DFT results

Q: What does PW91 give for an isolated sheet of NiO (in-plane ε_xx = ε_yy = -2%)?
A: The calculated bandgap is 0.00 eV.

Task: estimate the PBEsol result for Li4AlTaO6 (Amm2) (+1.5% biaxial strain in the (100) plane).
Answer: calculated E_g (direct) 3.651 eV

Q: What does PET-OMat-S+D3(BJ) (machine-learned potential) give for C40 CrSi2?
A: The lowest ω_opt(Γ) (< 0 if imaginary) is 216.4 1/cm.

Task: estimate the PBEsol result for AgCu3NiCo3 (P-6m2, hexagonal).
Answer: mean density of states in a window of roughly ±0.2 eV centred on E_F 0.831 states/eV per atom, spin polarization near the Fermi level -61.79 % and largest atomic spin magnetic moment 1.641 μ_B

Q: What does PBEsol give for Hg3B2Ge3C2 (P-6m2)?
A: The volume is 16.2 A^3/atom.

Task: estimate the PBEsol result for cubic perovskite MnRbF3.
Answer: largest atomic spin magnetic moment 4.479 μ_B

Task: estimate the r²SCAN+D3(BJ) result for MnC2O6 (P21/c, monoclinic) (+2.4% biaxial (001) strain at constant perpendicular cell length).
Answer: mean NN distance 1.353 Å, distance from oxygen to the closest atom in its first coordination shell 1.269 Å and maximum distance from O to its first-shell neighbors 1.301 Å

Task: estimate the PBEsol result for Pd2Ni5 (R-3m) (spins ferromagnetic).
Answer: enthalpy of formation 0.08 eV atom⁻¹

Task: estimate the SevenNet-0 (machine-learned potential) result for AlCuCo (P3m1, trigonal).
Answer: lowest ω_opt(Γ) (< 0 if imaginary) 111.2 1/cm

Task: estimate the PBE result for Al8Te3Se2S3 (P4mm, tetragonal).
Answer: enthalpy of formation -0.20 eV atom⁻¹

Q: What does r2SCAN give for VTaN2 (P-6m2, hexagonal)?
A: The lattice constant a is 2.857 Å, the unit cell dimension c is 5.524 Å, the crystal density is 11.05 g/cc, the mean NN distance is 2.128 Å, the distance from vanadium to the closest atom in its first coordination shell is 2.103 Å and the maximum distance from V to its first-shell neighbors is 2.103 Å.

Q: What does PBE give for HgMnAl4Se8 (F-43m) (remark: not the ground state)?
A: The calculated bandgap is 0.62 eV.

Q: What does revPBE give for Pd2CoFe (Pmmm, orthorhombic)?
A: The magnetic moment per atom is 1.39 μB/atom.

Q: What does PBEsol give for H4MnO2Cl2 (C2/m)?
A: The magnetic moment per atom is 0.56 μB/atom.

Task: estimate the vdW-DF2 result for Zn4CdMg3O8 (Pm, monoclinic).
Answer: orientationally averaged effective hole mass (harmonic average) 0.837 m_e

Q: What does SevenNet-l3i5+D3(BJ) (machine-learned potential) give for Sn2Cs2Br3I3 (Cmmm, orthorhombic) (-1.5% strain applied along the [100] axis)?
A: The strain energy per atom is 1.246 meV per atom and the uniaxial tensile stress (negative in compression) is -0.644 GPa.

Q: What does vdW-DF-cx give for Cs2FI (R-3m, rhombohedral) (remark: without LO-TO splitting)?
A: The highest-frequency Γ mode without LO–TO splitting is 156 1/cm.

Task: estimate the PBEsol result for Sn4S7Se (R3m, rhombohedral) (+2.4% strain applied along the [11-20] axis).
Answer: volume 23.8 A^3/atom

Task: estimate the PBEsol result for SnZnMgO4 (Imma, orthorhombic) (pressure: 6 GPa) (remark: doubtful).
Answer: orientationally averaged effective hole mass (harmonic average) 1.496 m_e

Task: estimate the PBE result for RuTl3F6 (Fm-3m, cubic).
Answer: volume 19.9 A^3/atom

Q: What does PBEsol give for TaHfPb2O6 (P4/mmm, tetragonal) (-0.5% isotropic strain within the (001) plane)?
A: The lattice constant a is 4.059 Å, the unit cell dimension c is 8.168 Å, the crystal density is 10.73 g/cc, the mean NN distance is 2.184 Å, the distance from oxygen to the closest atom in its first coordination shell is 1.994 Å and the maximum distance from O to its first-shell neighbors is 2.091 Å.

Q: What does MACE-MPA-0 (machine-learned potential) give for PbSnSTe (R3m, rhombohedral)?
A: The volume is 33.9 A^3/atom.

Task: estimate the r2SCAN result for In6PAs5 (Cm, monoclinic) (-4.5% isotropic strain within the (100) plane).
Answer: strain energy per atom 31.83 meV per atom and average in-plane normal stress (+ tensile, − compressive) -4.242 GPa

Task: estimate the PBE result for PtSe2 (Pa-3, cubic).
Answer: mean density of states in a window of roughly ±0.4 eV centred on E_F 0.600 states/eV per atom